DFT results

harmonic transition-state theory on optB88-vdW//rev-vdW-DF2 gives the surface step H2* + Cl* → HCl* + H* on an Ru(0001) slab carrying 6.9 preadsorbed Cl atoms per nm² (A = 1.02 nm²) (remark: the same calculation in rev-vdW-DF2 missed its lab check on clean surfaces' barriers; an adsorbed state may be short-lived) a log10 of the backward rate constant in site⁻¹ s⁻¹ at 300 °C and unit coverages of 4.8.
r²SCAN gives SiC (space group P63mc) (4H polytype, in shear on (11-20) along [0001], other stresses relaxed) a separation of the silicon–carbon neighbours most extended by the load when sheared to 17.5% strain of 1.967 angstrom, a separation of the silicon–carbon neighbours most extended by the load when sheared to 21% strain of 1.991 angstrom, a separation of the silicon–carbon neighbours most extended by the load when sheared to 24.5% strain of 2.017 angstrom, a separation of the silicon–carbon neighbours most extended by the load when sheared to 28% strain of 2.047 angstrom and a separation of the silicon–carbon neighbours most extended by the load when sheared to 31.5% strain of 2.079 angstrom.
DD-PBE0 on HSE06 geometries predicts that Fe on Ga's site in β-Ga2O3 (space group C2/m) (charge 0, spin 5/2, on the Ga site with 6 O at a mean 2.00 Å, about Cs symmetry, nucleus: Ga with 4 O at 1.83 to 1.86 Å, 3.34 Å from the atom with the most spin, mean of 2 alike) has a C_Q(⁶⁹Ga) of 15.9 MHz and a Voronoi spin population of the atom of 0.005 electrons.
r²SCAN gives Y-doped wurtzite AlN with Y on 33.3% of cation sites ((0001) film, -1% epitaxial strain, one Al32Y16N48 SQS supercell) (remark: the same calculation in r2SCAN+rVV10 missed its lab check) a k_t^2 of 10.8 %.
r2SCAN with semicore states predicts that an O atom (bonded to 1 Ga and 3 Zn at 1.85 to 2.10 Å) (the lower in coupling of 2 such) in amorphous In-Ga-Zn oxide (In:Ga:Zn = 1:1:4) (defect-free, quenched sample 1) (remark: such values missed their lab check; a learned potential made the glass) has a ¹⁷O quadrupolar coupling constant C_Q of -1.96 MHz.
ωB97M-V//ωB97X-D3(BJ) predicts that the gas-phase dissociation thd⁻ → (CH3)3CCCHC(O)C(CH3)3⁻ + O (parent molecule: the neutral radical of the 2,2,6,6-tetramethyl-3,5-heptanedionato ligand) (remark: not checked against measurements) has a dissociation energy at 0 K of 6.68 eV.
rev-vdW-DF2//r2SCAN+rVV10 gives the reaction O-H* + Hf(NMe2)4 → O-Hf(NMe2)3* + HNMe2 (Hf(NMe2)4 = tetrakis(dimethylamido)hafnium) at a full inhibitor layer of bis(dimethylamino)dimethylsilane (bound by SiMe2(NMe2)2 + H* → SiC4H12N* + C2H7N; 1.8 per nm²), less one molecule per cell, on amorphous Al2O3 with 7.2 OH per nm² (1.11 nm² cell) (remark: not checked against measurements; one patch of a glass that a learned potential made; the slab has a lower form) an apparent activation energy relative to the separated reactants of -1.32 eV.
rev-vdW-DF2//r2SCAN+rVV10 predicts that the etch step PF3(g) → F (on 2 Zn) + PF2 (on 1 O and 1 Zn) (PF3 breaking its P-F bond) on bare wurtzite ZnO(10-10) (1.34 nm² cell) (remark: not checked against measurements; the path starts from an adduct; the saddle covers only a later part of the step; the saddle covers only part of the step) has a reverse barrier of 0.02 eV.
HSE06 on r2SCAN geometries gives a Ga atom (bonded to 4 O; 2.05 Å from the defect) at an O vacancy (charge +2; the missing O was bonded to 2 Ga and 2 Zn; nearest metals Ga at 2.1 Å, Zn at 2.4 Å, Zn at 2.8 Å, Ga at 3.0 Å and Zn at 3.4 Å) in amorphous Ga-Zn oxide (Ga:Zn = 1:2) (remark: such values missed their lab check; a learned potential made the glass; includes a lasting rearrangement of the glass) a nuclear quadrupole coupling constant C_Q of ⁷¹Ga of 16.3 MHz.
DFT-LDA gives Gd-doped wurtzite GaN with Gd on 8.33% of cation sites ((0001) film, -2% epitaxial strain, one Ga44Gd4N48 SQS supercell) (remark: not checked against measurements) a k_t^2 of 1.4 %.
HSE gives an O vacancy in amorphous In-Ga-Zn oxide (In:Ga:Zn = 2:1:1) (171-atom sample no. 8) (remark: a learned potential made the glass; not checked against measurements; the RPA puts such levels lower in energy) an energy separation E_C − E_T for the +2/0 transition between the lowest-energy sites of the two charge states of -0.34 eV.
HSE06-D3(BJ)//r2SCAN+rVV10 predicts that the reaction Ru(tmm)(CO)3 → Ru(tmm)(CO)2* + CO (Ru(tmm)(CO)3 = tricarbonyl(trimethylenemethane)ruthenium) at a full inhibitor layer of acetic acid (bound by AcOH + OH* → C2H3O2* + H2O; 4.1 per nm²) on a-TiO2 with a surface OH coverage of 4.1 per nm² (supercell area of 1.46 nm²) (remark: not checked against measurements; one patch of a glass that a learned potential made) has a final-state energy with products adsorbed, relative to reactants at infinite separation of 0.64 eV and an overall reaction energy, separated reactants to separated products of 0.81 eV.